| Crystal | Symmetry | Theory | Result |
|---|---|---|---|
| VF3·2H2O | #14 | r2SCAN+U+rVV10 | elastic constant (C44) 16.3 GPa; elastic constant (C55) 38.2 GPa; elastic constant (C66) 20.0 GPa; elastic constant (C15) -10.4 GPa; elastic constant (C25) -5.7 GPa; elastic constant (C35) -2.8 GPa |
| NASICON-type RbSn2P3O12 | - | r2SCAN meta-GGA | bulk modulus 61 GPa |
| V2ZrLi3Se6 | #12 | r2SCAN shifted to the HSE06 gap | theoretical onset above band gap 0.11 eV; onset of direct absorption at 10 per μm 1.38 eV; direct absorption at 589 nm 0.47 per μm; efficiency of an ideal solar cell 0.5 μm thick by direct absorption 26.4 % |
| NaRaScB2O6 | #148 | r2SCAN meta-GGA | theoretical least direct gap 4.22 eV; theoretical band gap with spin-orbit coupling 4.23 eV |
| AlIrNiHf | #216 | r2SCAN meta-GGA | shear modulus 72.4 GPa; Young's modulus 194 GPa; Poisson ratio 0.34; density 12.7 g/cm³; hydrostatic bulk modulus 202 GPa; universal anisotropy index 1.0 |
| Pd3Ge | #63 | r2SCAN meta-GGA | colour CIELAB (L*) 79; colour CIELAB (a*) 1; colour CIELAB (b*) 6; colour CIELAB (C*) 6 |
| YMn6Ge6 | P6/mmm | r2SCAN meta-GGA | electrons per atom (filled shells, Ge 4p) 2.9; band centre from the Fermi level (filled shells, Ge 4p) -3.52 eV |
| PbNiSe2O6 | #36 | r2SCAN+U | mean spins with what they induce (Ni) 2 μB |
| GaIrBa2N | #123 | r2SCAN+rVV10 | sizes of spin moments (with spin-orbit coupling, Ga) 0.22 μB |
| Co2La3Ge2 | #71 | r2SCAN meta-GGA | mean Bader charge (La) 1.32 e; mean Bader charge (Co) -0.59 e; mean Bader charge (Ge) -1.39 e |
| TiMgCu2Se4 | #121 | r2SCAN+SOC | valence spin splitting 0.00 meV; valence spin splitting coefficient α 0.08 eV Å; conduction spin splitting 0.00 meV |
| NiFr2Cl4 | #139 | r2SCAN+U+rVV10 | magnetic moment 0.00 μB per atom |
| In2MnIO8 | #65 | r2SCAN meta-GGA | electron mass (along c) 0.35 m_e; electron mass (along a) 0.36 m_e; electron mass (along b) 0.46 m_e |
| RhRuTiSb | #119 | r2SCAN meta-GGA | quadrupole coupling size (Sb) 41.5 MHz; highest NQR line (Sb) 12.5 MHz |
| Al3Fe2Y | #63 | r2SCAN meta-GGA | mean Bader basin volume (Y) 17.1 Å³; mean Bader basin volume (Fe) 22.3 Å³; mean Bader basin volume (Al) 12.9 Å³ |
| Bi3O4F | #5 | r2SCAN meta-GGA | hole mass (along c) 1.3 m_e; hole mass (along b) 3.6 m_e; hole mass (normal to the bc plane) 17 m_e |